Computed values

## ordered Si$_{0.125}$Ge$_{0.875}$ [#25], shear strain of +0.75% between the [100] and [010] directions
GFN1-xTB (tight binding) results
remark: without LO-TO splitting
highest optical phonon frequency at Γ: 310 cm⁻¹

## NbMo$_{2}$S$_{3}$Se$_{3}$ [#156], (0001) in-plane biaxial strain of +1.5%
r2SCAN+D3(BJ) results
strain perpendicular to the (0001) plane: -0.660 %

## EuZn$_{2}$PAs [#156]
DFT (r2SCAN) results
DOS within ~0.2 eV of E$_{F}$: 0.472 states/eV per atom
degree of spin polarisation around E$_{F}$: 97.51 %
largest atomic spin magnetic moment: 6.511 Bohr magnetons

## rock-salt hafnium monoboride [#225]
PET-OMat-S (machine-learned potential) results
bulk modulus: 141 GPa

## Ti3MoN2 [Imm2], -0.75% uniaxial strain along [010]
DFT-PBEsol results
DOS within ~0.2 eV of E$_{F}$: 0.683 states/eV per atom
ΔE vs. the undeformed cell: 0.701 meV per atom
applied uniaxial stress (σ > 0 for tension): -2.367 GPa

## Mg$_{2}$TiSiO$_{6}$ [#146]
DFT (r2SCAN) results
reciprocal of the direction-averaged inverse hole effective mass: 1.652 m_e

## Al4Se3S [P3m1], -1.5% biaxial strain in the (0001) plane
DFT (LDA) results
calculated VBM–CBM gap: 1.21 eV

## WAsBr, 2D slab, isotropic in-plane strain of +1%
rev-vdW-DF2 results
remark: without LO-TO splitting
highest optical phonon frequency at Γ: 269 cm⁻¹

## CdSn$_{2}$ZnO$_{4}$ [#99], P = 6 GPa
HSE06@PBE results
calculated VBM–CBM gap: 1.48 eV

## germanium-III
optB88-vdW results
remark: doubtful
total-energy difference E − E_P63/mmc: 101.7 meV per atom

## Mg2HgZnO4 [P4/mmm]
DFT (r2SCAN) results
volume per atom: 11.2 Å³ per atom

## ditungsten nitride (W$_{2}$N) [#141]
DFT (LDA) results
ΔE$_{f}$: -0.38 eV atom⁻¹
expt.: W2N (face-centred cubic, Fm-3m): formation enthalpy -17.2 kcal/mol, or -0.249 eV/atom